compound & symmetry & method & formation energy [eV per atom] \\
\hline
In3Al3As2Sb4 & Cm & PET-OMat-S (machine-learned potential) & -0.15 \\